## monoclinic ordered Cd0.8Zn0.2Te in #8, substitutional Bi impurity at the Te site (Bi_Te) (site 3 of 5), substitution level 1/15
LDA results
theoretical widest DOS gap near the Fermi level EF: 0.334 eV
theoretical occupied-unoccupied gap: 0.000 eV
observed: Cd0.8Zn0.2Te (alloy, F-43m): optical gap 1.57 eV (300 K, transmission cut-on energy, optical transmission)

## rhombohedral ordered Ta0.875Nb0.125C in #166
r2SCAN+SOC results
remark: doubtful: it includes the strain energy of another functional's geometry
ΔEf: -0.73 eV per atom

## orthorhombic Si4CGe3 in #25
r²SCAN results
average volume per atom: 18.0 Å^3/atom

## tetragonal Ti2Rh in #139, substitutional Na impurity at the Rh site (Na_Rh), substitution level 1/9
HSE06 results
average DOS within approximately ±0.4 eV of the Fermi level: 0.435 states/eV per atom

## orthorhombic ordered InP0.75As0.25 in #25, neutral vacancy on the In sublattice (V_In) (next to 4 P), 32-atom host supercell, chemical potentials taken from the elemental phases
PBEsol results
E_form: 4.27 eV

## Cd2Hg2ZnS5 in I-4m2, As substituting for S (next to 2 Hg and 2 Zn), 20% As
r2SCAN+D4 results
remark: doubtful
total spin magnetic moment of the cell: 0.295 μB
max. atomic spin moment ms: 0.134 μB

## rhombohedral BaNiGa2 in #166, (10-10) face, 7.2 Å thick layer
BEEF-vdW results
E_vac − EF: 3.45 eV

## orthorhombic MgV5Ru6 in #71
HSE12s results
average DOS within approximately ±0.4 eV of the Fermi level: 0.757 states/eV per atom

## rhombohedral PbZnTe2 in #160
MACE-MPA-0+D3(BJ) (machine-learned potential) results
bulk modulus K: 26 GPa

## rhombohedral Hf3VTe8 in #166
LDA results
spin polarization near the Fermi level: 36.68 %

## Ti5RhPd4 in P4/mmm, W substituting for Ti (site 3 of 3), 1 in 20
r²SCAN results
average DOS within approximately ±0.4 eV of the Fermi level: 1.094 states/eV per atom

## Mg3PdAu in Cmcm
HSE06 results
remark: doubtful: it includes the strain energy of another functional's geometry
ΔEf: -0.61 eV per atom

## monoclinic FeRhS4 in #14, (010) face, 11.0 Å thick layer
HSE06 results
remark: doubtful
theoretical lowest direct band-gap energy E_dir: 1.025 eV
max. atomic spin moment ms: 1.154 μB

## monoclinic ordered Ga0.375Al0.625P0.125As0.875 in #6, neutral vacancy on the Al sublattice (V_Al) (site 2 of 5), periodic cell with 32 atoms
HSE06 results
theoretical widest DOS gap near the Fermi level EF: 1.744 eV
theoretical occupied-unoccupied gap: 0.000 eV

## monoclinic GaAlInN3 in #9
PBEsol results
average volume per atom: 12.3 Å^3/atom

## trigonal BSe in #164, nanosheet, layer count 1
HSEsol results
ionisation energy: 6.29 eV

## tetragonal CaWO4 in #141
HISS results
theoretical Eg: 6.92 eV

## tetragonal LaAg4Al2 in #139, (100) face, 3.5 Å thick layer
HSE06 results
remark: doubtful: it includes the strain energy of another functional's geometry
surface energy σ: 1.08 J m-2

## monoclinic KLiMgO2 in #12, neutral Li-on-K antisite (Li_K), periodic cell with 30 atoms
r²SCAN results
mean outward relaxation of the nearest neighbours around the defect: -0.046 Å
maximum change in position of a host atom: 0.470 Å

## rhombohedral Co2AgAl4 in #160, (11-20) face, 5.6 Å thick layer
EAM (force field) results
surface energy σ: 1.26 J m-2

## tetragonal Rh4Ni5 in #139, (100) face, 3.9 Å thick layer
r²SCAN results
average DOS within approximately ±0.2 eV of the Fermi level: 1.008 states/eV per atom
spin polarization near the Fermi level: -63.69 %
max. atomic spin moment ms: 1.166 μB

## hexagonal CeIrAlH2 in #194, substitutional N impurity at the H site (N_H), substitution level 1/12
r²SCAN results
remark: doubtful: it includes the strain energy of another functional's geometry
substitution energy E_sub: -0.70 eV

## tetragonal FeCo2Ni2 in #107, (110) face, 3.5 Å thick layer
PBEsol results
surface energy σ: 2.78 J m-2

## triclinic HgTeCl in #2
rVV10 results
hole effective mass (harmonic mean over directions): 0.298 m₀
VRH shear modulus G: 5.53 GPa
Young's modulus (Voigt–Reuss–Hill average): 15.39 GPa
VRH Poisson's ratio: 0.392

## monoclinic PtPd3Se8 in #12, neutral Se self-interstitial (Se_i), periodic cell with 36 atoms
HSE06 results
average DOS within approximately ±0.4 eV of the Fermi level: 0.280 states/eV per atom

## hexagonal Nb4VN5 in #187, neutral interstitial H atom (H_i), periodic cell with 40 atoms
r²SCAN results
average DOS within approximately ±0.4 eV of the Fermi level: 0.135 states/eV per atom

## tetragonal SrRuFeGe2 in #119, (100) face, 4.1 Å thick layer
r²SCAN results
average nearest-neighbor distance: 2.582 Å
slab thickness d between the centres of the outermost atoms: 2.599 Å
minimum interatomic distance: 2.434 Å

## monoclinic PdAu3In2 in #12
OFR2 results
average DOS within approximately ±0.4 eV of the Fermi level: 0.305 states/eV per atom

## rhombohedral InGaNAs in #160, (11-20) face, 3.7 Å thick layer
PBEsol results
surface energy σ: 0.30 J m-2

## Sc4Ir3 in R-3m, Nb substituting for Sc (7-fold site), 1 in 16
HSE06 results
average DOS within approximately ±0.4 eV of the Fermi level: 0.427 states/eV per atom

## orthorhombic ordered AlAs0.5Sb0.5 in #38, (110) face, 7.7 Å thick layer
r²SCAN results
E_vac − EF: 4.49 eV

## Sc4SbTe3 in I4/mmm
LDA results
average DOS within approximately ±0.2 eV of the Fermi level: 0.660 states/eV per atom